Simulation summary

At the HSE06 hybrid DFT level, CdPb6Te7 (I4/mmm, #139) shows a theoretical max. energy gap near EF of 0.868 eV and a theoretical HOMO-LUMO gap of 0.868 eV.